Relaxed structures from a DFT study of the aqueous cleavage of the Ge-Ge bond of Ge(GeH3)(OH)2-GeH3 (a cluster model of germanium) by F⁻; 2 further explicit waters

They can include metastable forms and fragments. Learned potentials proposed many of the starting structures.

The reactants' complex (1 F, 3 Ge, 12 H and 4 O atoms, charge -1, singlet), relaxed in B3LYP-D4 in a continuum of water:
20
pbc="F F F"
O -0.042 1.616 0.677
Ge 1.106 0.37 0.021
O 1.494 -0.74 1.418
Ge 3.176 1.54 -0.517
Ge -0.009 -0.942 -1.725
F -2.231 0.358 1.298
O -3.63 0.219 -0.883
O -1.002 -1.758 2.101
H -0.911 1.182 0.913
H 0.662 -1.184 1.713
H 2.922 2.531 -1.668
H 3.687 2.313 0.716
H 4.245 0.523 -0.957
H -0.884 -0.023 -2.603
H 1.045 -1.622 -2.623
H -0.903 -2.03 -1.099
H -3.078 0.264 -0.052
H -2.984 0.157 -1.602
H -1.521 -0.947 1.817
H -1.141 -1.827 3.056

The products' complex (1 F, 3 Ge, 12 H and 4 O atoms, charge -1, singlet), relaxed in B3LYP-D4 in a continuum of water:
20
pbc="F F F"
O 2.296 1.76 -1.676
Ge 1.141 0.592 -0.877
O -0.403 0.356 -1.809
Ge 1.407 0.074 1.487
Ge -1.794 -2.388 0.12
F 0.215 2.339 -0.179
O 1.864 -0.907 -1.737
O -2.161 2.032 0.923
H 2.06 2.654 -1.382
H -1.02 1.063 -1.565
H 2.117 -1.28 1.682
H 2.258 1.182 2.141
H 0.034 0.029 2.178
H -0.266 -2.406 0.275
H -2.169 -2.525 -1.365
H -2.357 -1.068 0.674
H -1.261 2.149 0.526
H -2.403 -3.562 0.909
H 2.703 -1.163 -1.326
H -2.263 1.071 0.999

An intermediate (1 F, 3 Ge, 12 H and 4 O atoms, charge -1, singlet), relaxed in B3LYP-D4 in a continuum of water:
20
pbc="F F F"
O 1.45 -0.267 1.159
Ge -0.309 0.162 0.759
O -0.447 -1.405 -0.38
Ge -1.945 -0.479 2.454
Ge -0.665 1.745 -1.063
F 0.061 1.807 1.931
O 3.002 -0.212 -1.144
O 0.902 -1.309 -2.674
H 1.763 0.414 1.775
H -0.321 -2.226 0.12
H -2.595 -1.85 2.162
H -3.073 0.573 2.534
H -1.273 -0.551 3.844
H 0.634 2.536 -1.328
H -1.76 2.762 -0.673
H -1.093 1.069 -2.384
H 2.344 -0.566 -1.782
H 2.504 -0.208 -0.293
H 0.371 -1.372 -1.826
H 0.45 -0.625 -3.191

An intermediate (1 F, 3 Ge, 12 H and 4 O atoms, charge -1, singlet), relaxed in B3LYP-D4 in a continuum of water:
20
pbc="F F F"
O 0.179 -0.827 -0.047
Ge 0.057 0.79 0.724
O 1.153 0.758 2.125
Ge -2.163 1.691 1.158
Ge -2.549 -1.108 -1.932
F 0.929 1.839 -0.462
O 3.574 -0.33 1.511
O 2.694 -1.591 -0.752
H -0.606 -0.984 -0.661
H 2.045 0.368 1.913
H -2.751 2.084 -0.201
H -2.975 0.576 1.827
H -1.997 2.906 2.082
H -3.956 -1.09 -1.17
H -2.93 0.085 -2.928
H -2.968 -2.271 -2.951
H 4.209 0.366 1.282
H 3.361 -0.778 0.653
H 2.942 -1.146 -1.577
H 1.751 -1.335 -0.595
